Ti$_3$BC$_3$ (space group No. 123) (in the Sc$_3$BC$_3$ lattice) was studied in DFT (PBEsol), where its mean nearest-neighbor separation equals 1.864 Å and its first-shell ⟨d⟩ at the Ti site equals 2.304 Å. Within DFT (r2SCAN), TiTaWAg (space group No. 99) (in the TiTaWRu lattice) is found to have a mean nearest-neighbor separation of 2.689 Å and a mean bond length between the Ag site and its 8 nearest neighbours of 2.805 Å. bcc tungsten (+2.25% uniaxial deformation along [110], cell otherwise fixed) was studied in DFT (r2SCAN), where its mean nearest-neighbor separation equals 2.744 Å, its shortest bond length from W to its first coordination sphere equals 2.744 Å and its longest W bond length in the first coordination shell equals 2.785 Å. Zr$_6$WPt (space group No. 139) (in the Nb$_6$WPt lattice) was studied in DFT (r2SCAN), where its mean nearest-neighbor separation equals 2.789 Å and its first-shell ⟨d⟩ at the Zr site equals 2.929 Å. NaAgAl$_2$S$_4$ (space group No. 82) was studied in hybrid DFT (HSE06) (remark: doubtful: two programs disagree under PBEsol), where its mean nearest-neighbor separation equals 2.358 Å, its unit-cell edge length c equals 9.991 Å and its mean bond length between the Al site and its 4 nearest neighbours equals 2.258 Å. NaAg$_2$ScCl$_6$ (space group No. 148) (+2% uniaxial deformation along [1-100], cell otherwise fixed) was studied in DFT (r2SCAN), where its mean nearest-neighbor separation equals 2.559 Å, its shortest bond length from Sc to its first coordination sphere equals 2.504 Å and its longest Sc bond length in the first coordination shell equals 2.507 Å. Within DFT (r2SCAN), AgGaS$_2$ (silver gallium sulfide) (space group No. 122) (in the AgInS$_2$ lattice) is found to have a mean nearest-neighbor separation of 2.450 Å and a mean bond length between the Ga site and its 4 nearest neighbours of 2.371 Å. Within DFT (r2SCAN), Sn4SiGe3 (space group Cm) (+1% uniaxial strain along [001], other dimensions held) is found to have a mean nearest-neighbor separation of 2.547 Å, a shortest bond length from Sn to its first coordination sphere of 2.627 Å and a longest Sn bond length in the first coordination shell of 2.852 Å. Within HSE06+D3, ε-indium monoselenide (sheared by +3.38% between the [1-100] and [0001] axes) is found to have a mean nearest-neighbor separation of 2.638 Å, a shortest bond length from In to its first coordination sphere of 2.637 Å and a longest In bond length in the first coordination shell of 2.789 Å. Ga$_2$TeSe (space group No. 187) (+2.4% uniaxial deformation along [11-20], cell otherwise fixed) was studied in HSE06+D3, where its mean nearest-neighbor separation equals 2.510 Å, its shortest bond length from Se to its first coordination sphere equals 2.510 Å and its longest Se bond length in the first coordination shell equals 2.532 Å. Within hybrid DFT (HSE06), Cd4ZnSTe4 (space group R3m) (-1.5% biaxial strain in the (11-20) plane, other dimensions held) is found to have a mean nearest-neighbor separation of 2.671 Å, a shortest bond length from Zn to its first coordination sphere of 2.633 Å and a longest Zn bond length in the first coordination shell of 2.689 Å. Within DFT (r2SCAN), Ga$_6$AlP$_3$Sb$_4$ (space group No. 160) (in the Ga$_6$AlP$_3$As$_4$ lattice) is found to have a mean nearest-neighbor separation of 2.379 Å and a mean bond length between the Sb site and its 4 nearest neighbours of 2.482 Å. Within DFT (r2SCAN), SrCu2SiS4 (space group I-42m) (+3.6% biaxial strain in the (001) plane, other dimensions held) is found to have a mean nearest-neighbor separation of 2.346 Å, a shortest bond length from S to its first coordination sphere of 2.153 Å and a longest S bond length in the first coordination shell of 2.463 Å. Fe$_3$PtMn$_2$ (space group No. 65) (in the Fe$_3$PtPd$_2$ lattice) was studied in DFT (PBEsol), where its mean nearest-neighbor separation equals 2.603 Å and its mean bond length between the Mn site and its 12 nearest neighbours equals 2.650 Å. Fe$_5$SiAs (space group No. 123) ((001) in-plane biaxial strain of -3%, no out-of-plane cell relaxation) was studied in DFT (PBEsol), where its mean nearest-neighbor separation equals 2.334 Å, its shortest bond length from Si to its first coordination sphere equals 2.389 Å and its longest Si bond length in the first coordination shell equals 2.540 Å. Within DFT (r2SCAN), Sn$_4$SSe$_2$Te (space group No. 10) (in the Pb$_4$SSe$_2$Te lattice) is found to have a mean nearest-neighbor separation of 3.074 Å and a mean bond length between the Sn site and its 6 nearest neighbours of 3.113 Å. Within hybrid DFT (HSE06), Na$_4$RaP$_2$ (space group No. 166) (-3% uniaxial deformation along [1-100], cell otherwise fixed) is found to have a mean nearest-neighbor separation of 2.921 Å, a shortest bond length from Ra to its first coordination sphere of 3.490 Å and a longest Ra bond length in the first coordination shell of 3.679 Å. RhAl (rhodium aluminide) (space group No. 123) (in the AgAl lattice) was studied in DFT (r2SCAN), where its mean nearest-neighbor separation equals 2.845 Å and its mean bond length between the Rh site and its 12 nearest neighbours equals 2.857 Å. ScNb$_4$Cu (space group No. 123) (in the ScZr$_4$Cu lattice) was studied in DFT (r2SCAN), where its mean nearest-neighbor separation equals 2.963 Å and its first-shell ⟨d⟩ at the Nb site equals 3.138 Å. MgGa$_2$GeN$_4$ (space group No. 6) (in the MgAl$_2$GeN$_4$ lattice) was studied in DFT (r2SCAN), where its mean nearest-neighbor separation equals 1.869 Å and its mean bond length between the Ga site and its 4 nearest neighbours equals 1.929 Å. Within DFT (r2SCAN), Sr$_2$Zn$_2$In$_2$Al$_3$Ga (space group No. 5) (in the Sr$_2$Zn$_2$In$_2$Cd$_3$Ga lattice) is found to have a mean nearest-neighbor separation of 2.850 Å and a first-shell ⟨d⟩ at the Al site of 2.881 Å. Sr$_3$ZnN$_2$O (space group No. 123) (in the Ba$_3$ZnN$_2$O lattice) was studied in hybrid DFT (HSE06), where its mean nearest-neighbor separation equals 2.250 Å and its first-shell ⟨d⟩ at the Sr site equals 2.826 Å. Within DFT (r2SCAN), AgAuCuSbTe$_4$ (space group No. 16) (in the AgAuCuVTe$_4$ lattice) is found to have a mean nearest-neighbor separation of 2.765 Å and a mean bond length between the Sb site and its 10 nearest neighbours of 3.056 Å. Within HSE06+D3, Bi2S2BrI (space group Pmm2) (on the lattice of Lu2S2BrI) is found to have a mean nearest-neighbor separation of 2.790 Å and a mean bond length between the Bi site and its 6 nearest neighbours of 2.813 Å. LuAgZn2 (space group R-3m) (on the lattice of LaAgZn2) was studied in DFT (r2SCAN), where its mean nearest-neighbor separation equals 2.790 Å and its mean bond length between the Lu site and its 8 nearest neighbours equals 3.184 Å. Within DFT (r2SCAN), Ca2Mg3Pd2 (space group C2/m) (+2% biaxial strain in the (001) plane, other dimensions held) is found to have a mean nearest-neighbor separation of 2.854 Å, a shortest bond length from Ca to its first coordination sphere of 3.062 Å and a longest Ca bond length in the first coordination shell of 3.810 Å. Within DFT (r2SCAN), PtSi$_2$ (space group No. 64) (in the NiSi$_2$ lattice) is found to have a mean nearest-neighbor separation of 2.279 Å and a mean bond length between the Pt site and its 9 nearest neighbours of 2.401 Å. WMoO$_4$ (space group No. 65) (-2.25% uniaxial deformation along [001], cell otherwise fixed) was studied in DFT (r2SCAN), where its mean nearest-neighbor separation equals 1.954 Å, its shortest bond length from O to its first coordination sphere equals 1.935 Å and its longest O bond length in the first coordination shell equals 2.035 Å. HfZrB$_2$ (space group No. 123) (in the HfZrC$_2$ lattice) was studied in DFT (PBEsol), where its mean nearest-neighbor separation equals 2.319 Å and its mean bond length between the B site and its 6 nearest neighbours equals 2.319 Å. ZnAl$_2$SnO$_6$ (space group No. 164) ((0001) in-plane biaxial strain of +2.4%, no out-of-plane cell relaxation) was studied in r²SCAN+D3(BJ), where its mean nearest-neighbor separation equals 1.899 Å, its shortest bond length from Zn to its first coordination sphere equals 2.133 Å and its longest Zn bond length in the first coordination shell equals 2.133 Å. thortveitite-type scandium pyrogermanate (space group No. 12) ((100) in-plane biaxial strain of +3%, no out-of-plane cell relaxation) was studied in DFT (r2SCAN), where its mean nearest-neighbor separation equals 1.830 Å, its shortest bond length from Sc to its first coordination sphere equals 2.115 Å and its longest Sc bond length in the first coordination shell equals 2.217 Å. ZnInCd3 (space group Cm) (on the lattice of ZnInGa3) was studied in DFT (PBEsol), where its mean nearest-neighbor separation equals 2.584 Å and its first-shell ⟨d⟩ at the Cd site equals 2.741 Å.